Calculated properties

crystal & symmetry & system & functional & result & experiment \\
\hline
CaF & P4/nmm & - & r2SCAN meta-GGA & crystal density 2.27 g/cm3; E_compound − E_competing phases 42 meV per atom; cohesion energy 4.62 eV per atom; DOS at the Fermi level 0.27 per eV per atom & - \\
Sb2O3 (diantimony trioxide) & Cmc2_1 & - & HSE06+D3 & calculated VBM–CBM gap 3.78 eV & Sb2O3 (phase not stated): band gap 4.2 eV \\
MgCu & Pm-3m & no spin & r2SCAN meta-GGA & crystal density 4.81 g/cm3; cohesion energy 2.86 eV per atom; DOS at the Fermi level 0.28 per eV per atom & - \\
SrNiSb & P-6m2 & wavelength: 633, thickness: 10 & r2SCAN, from the optical spectrum & intraband plasma frequency 4.12 eV & - \\
Na2YInO4 & R-3m & - & r2SCAN+rVV10 & crystal density 5.04 g/cm3; E_compound − E_competing phases 20 meV per atom; cohesion energy 5.08 eV per atom & - \\
HgV2O6 (mercury(II) metavanadate) & P-1 & - & r2SCAN+rVV10 & total magnetic moment per atom 0.00 μB per atom & - \\
δ-AuSn & - & - & phonons alone in r2SCAN, at 300 K & r2SCAN electron mean free path at 300 K 9.7 nm & - \\
NaBiP2Se6 & Pc & - & r2SCAN meta-GGA & volume per atom 25.8 Å³/atom & - \\